Calculated properties

Within transition-state theory with Eckart tunneling on PW6B95-D3(BJ)//ωB97X-D3(BJ), the gas-phase protolysis Pt(MeCp)(CH3)I2 + HI → Pt(MeCp)I3 + CH4 (remark: the same calculation in ωB97M-V missed its lab check on rates) is found to have a log10 of the high-pressure-limit rate constant (cm³ molecule⁻¹ s⁻¹) at 100 °C of -31.7, a log10 of the high-pressure-limit rate constant (cm³ molecule⁻¹ s⁻¹) at 200 °C of -28.0, a log10 of the high-pressure-limit rate constant (cm³ molecule⁻¹ s⁻¹) at 300 °C of -25.6 and a log10 of the high-pressure-limit rate constant (cm³ molecule⁻¹ s⁻¹) at 400 °C of -23.8.
the gas-phase protolysis of the aluminum complex Al(CH3CH(CH3)O)(CH3)2 by CH3CH2OH to give Al(CH3CH2O)(CH3)2 + CH3CH(CH3)OH was studied in transition-state theory with Eckart tunneling on ωB97M-V//ωB97X-D3(BJ) (remark: this method missed its lab check on rates; overstated, as the saddle lies below the reactants), where its log10 of the high-pressure-limit rate constant (cm³ molecule⁻¹ s⁻¹) at 100 °C equals -9.7, its log10 of the high-pressure-limit rate constant (cm³ molecule⁻¹ s⁻¹) at 200 °C equals -9.8, its log10 of the high-pressure-limit rate constant (cm³ molecule⁻¹ s⁻¹) at 300 °C equals -10.4 and its log10 of the high-pressure-limit rate constant (cm³ molecule⁻¹ s⁻¹) at 400 °C equals -11.1.
Within transition-state theory with Eckart tunneling on PBE0-D3(BJ)//ωB97X-D3(BJ), the ligand redistribution RuOF4(g) + SiH2I2(g) → RuOF3I(g) + SiH2FI(g) (remark: not checked against measurements) is found to have a log10 of the high-pressure-limit rate constant (cm³ molecule⁻¹ s⁻¹) at 100 °C of -18.8, a log10 of the high-pressure-limit rate constant (cm³ molecule⁻¹ s⁻¹) at 200 °C of -18.0, a log10 of the high-pressure-limit rate constant (cm³ molecule⁻¹ s⁻¹) at 300 °C of -17.5 and a log10 of the high-pressure-limit rate constant (cm³ molecule⁻¹ s⁻¹) at 400 °C of -17.0.
Within transition-state theory with Eckart tunneling on ωB97M-V//ωB97X-D3(BJ), the gas-phase ligand exchange WH2Cl4 + SiH4 → WH3Cl3 + SiH3Cl (remark: not checked against measurements; a lower saddle may exist) is found to have a log10 of the high-pressure-limit rate constant (cm³ molecule⁻¹ s⁻¹) at 100 °C of -18.1, a log10 of the high-pressure-limit rate constant (cm³ molecule⁻¹ s⁻¹) at 200 °C of -17.2, a log10 of the high-pressure-limit rate constant (cm³ molecule⁻¹ s⁻¹) at 300 °C of -16.6 and a log10 of the high-pressure-limit rate constant (cm³ molecule⁻¹ s⁻¹) at 400 °C of -16.2.